Computed values

Ni2MnSnO6 [R3] / r2SCAN+U and HSE06 / largest longitudinal e: 0.48 C/m² / largest longitudinal d: 2.2 pC/N / largest shear d: 4.4 pC/N / size of hydrostatic d: 0.2 pC/N / largest longitudinal g: 19.9 mV m/N / largest thickness coupling k2: 0.6 %
ZnAlON [Pca21] / r²SCAN / largest longitudinal e: 1.06 C/m² / largest longitudinal d: 5.2 pC/N / largest shear d: 7.7 pC/N / size of hydrostatic d: 0.5 pC/N / largest longitudinal g: 53.2 mV m/N / largest thickness coupling k2: 3.9 %
BaSrAg2S2F2 [P4mm] / r²SCAN / largest longitudinal e: 0.27 C/m² / largest longitudinal d: 3.5 pC/N / largest shear d: 8.1 pC/N / size of hydrostatic d: 1.7 pC/N / largest longitudinal g: 22.1 mV m/N / largest thickness coupling k2: 0.5 %
FeSi4As4 [P1] / r²SCAN / largest longitudinal e: 0.21 C/m² / largest longitudinal d: 1.5 pC/N / largest shear d: 3.0 pC/N / size of hydrostatic d: 0.5 pC/N / largest longitudinal g: 8.3 mV m/N / largest thickness coupling k2: 0.1 %
La6MgGe2Se14 [P3] / r2SCAN+rVV10 and r2SCAN / largest longitudinal e: 0.65 C/m² / largest longitudinal d: 15.4 pC/N / largest shear d: 20.0 pC/N / size of hydrostatic d: 1.8 pC/N / largest longitudinal g: 84.5 mV m/N / largest thickness coupling k2: 2.8 %
Sr2(SO3)(SO4) [Cm] / r²SCAN / largest longitudinal e: 0.29 C/m² / size of hydrostatic d: 5.1 pC/N / largest thickness coupling k2: 2.0 %
aluminum sulfide [Cmc21] / r2SCAN+rVV10 and r2SCAN / largest longitudinal e: 0.26 C/m² / largest longitudinal d: 3.4 pC/N / largest shear d: 9.3 pC/N / size of hydrostatic d: 0.8 pC/N / largest longitudinal g: 51.8 mV m/N / largest thickness coupling k2: 0.5 %
irarsite (IrAsS) [P213] / r²SCAN / largest longitudinal e: 0.09 C/m² / largest longitudinal d: 0.4 pC/N / largest shear d: 0.8 pC/N / size of hydrostatic d: 0.0 pC/N / largest longitudinal g: 3.0 mV m/N / largest thickness coupling k2: 0.0 %
ordered ZrSe1.5S0.5 [Pmn21] / r2SCAN+rVV10 and r2SCAN / largest longitudinal e: 0.06 C/m² / largest longitudinal d: 3.9 pC/N / largest shear d: 10.8 pC/N / size of hydrostatic d: 1.7 pC/N / largest longitudinal g: 33.4 mV m/N / largest thickness coupling k2: 0.2 %
Tl3Ga9O2S13 [P-6] / r²SCAN / largest longitudinal e: 0.68 C/m² / size of hydrostatic d: 0.0 pC/N / largest longitudinal g: 102 mV m/N / largest clamped film e31f: 1.04 C/m²
Nb2O2(Se2O5)(SeO3)2 [Pc] / r²SCAN / largest longitudinal e: 0.61 C/m² / size of hydrostatic d: 5.6 pC/N / largest longitudinal g: 109 mV m/N / largest thickness coupling k2: 3.5 % / largest clamped film e31f: 0.85 C/m²
ordered Cd0.5Zn0.5Te [P3m1] / r2SCAN+rVV10 and r2SCAN / largest longitudinal e: 0.17 C/m² / largest longitudinal d: 5.0 pC/N / largest shear d: 9.6 pC/N / size of hydrostatic d: 0.8 pC/N / largest longitudinal g: 54.6 mV m/N / largest thickness coupling k2: 0.5 %
ordered In0.5Al0.5As [R3m] / r2SCAN+rVV10 and r2SCAN / largest longitudinal e: 0.06 C/m² / largest longitudinal d: 0.7 pC/N / largest shear d: 1.4 pC/N / size of hydrostatic d: 0.1 pC/N / largest longitudinal g: 6.4 mV m/N / largest thickness coupling k2: 0.0 %
Cu2HgSiTeS3 [Cm] / r²SCAN / largest longitudinal e: 0.57 C/m² / largest longitudinal d: 8.7 pC/N / largest shear d: 23.8 pC/N / size of hydrostatic d: 2.4 pC/N / largest longitudinal g: 53.6 mV m/N / largest thickness coupling k2: 1.9 %
NaLi3(NH2)4 [I-4] / r²SCAN / largest longitudinal e: 0.17 C/m² / size of hydrostatic d: 0.0 pC/N / largest clamped film e31f: 0.35 C/m²
aluminum phosphate [P21] / r²SCAN / largest longitudinal e: 0.13 C/m² / largest longitudinal d: 2.6 pC/N / largest shear d: 6.9 pC/N / size of hydrostatic d: 1.0 pC/N / largest longitudinal g: 74.8 mV m/N / largest thickness coupling k2: 1.0 %
MgZn4Te5 [P3m1] / r2SCAN+rVV10 and r2SCAN / largest longitudinal e: 0.09 C/m² / largest longitudinal d: 2.1 pC/N / largest shear d: 3.9 pC/N / size of hydrostatic d: 0.8 pC/N / largest longitudinal g: 24.7 mV m/N / largest thickness coupling k2: 0.1 %
AgAuAl2Te4 [I-4] / r2SCAN+rVV10 and r2SCAN / largest longitudinal e: 0.14 C/m² / largest longitudinal d: 2.8 pC/N / largest shear d: 7.5 pC/N / size of hydrostatic d: 0.0 pC/N / largest longitudinal g: 27.1 mV m/N / largest thickness coupling k2: 0.2 %
Sr2Ag2SeSF2 [P4mm] / r²SCAN / largest longitudinal e: 0.09 C/m² / largest longitudinal d: 1.2 pC/N / largest shear d: 2.8 pC/N / size of hydrostatic d: 0.5 pC/N / largest longitudinal g: 7.8 mV m/N / largest thickness coupling k2: 0.1 %
AgBi4F13 [I-4] / r²SCAN / largest longitudinal e: 0.79 C/m² / largest longitudinal d: 14.6 pC/N / largest shear d: 30.2 pC/N / size of hydrostatic d: 0.0 pC/N / largest longitudinal g: 51.1 mV m/N / largest thickness coupling k2: 2.5 %
NaCaIrH6 [F-43m] / r²SCAN / largest longitudinal e: 0.08 C/m² / largest longitudinal d: 1.1 pC/N / largest shear d: 2.0 pC/N / size of hydrostatic d: 0.0 pC/N / largest longitudinal g: 15.8 mV m/N / largest thickness coupling k2: 0.1 %
SrRuTaO6 [P312] / r2SCAN and HSE06 / largest longitudinal e: 0.40 C/m² / largest longitudinal d: 4.2 pC/N / largest shear d: 9.2 pC/N / size of hydrostatic d: 0.0 pC/N / largest longitudinal g: 19.2 mV m/N / largest thickness coupling k2: 0.3 %
LaInTe2 [Amm2] / r2SCAN+rVV10 and r2SCAN / largest longitudinal e: 0.76 C/m² / largest longitudinal d: 15.0 pC/N / largest shear d: 38.1 pC/N / size of hydrostatic d: 2.6 pC/N / largest longitudinal g: 43.4 mV m/N / largest thickness coupling k2: 2.2 %
Ba2Sc2O5 [Ima2] / r²SCAN / largest longitudinal e: 0.49 C/m² / largest longitudinal d: 4.4 pC/N / largest shear d: 8.6 pC/N / size of hydrostatic d: 1.9 pC/N / largest longitudinal g: 27.6 mV m/N / largest thickness coupling k2: 0.9 %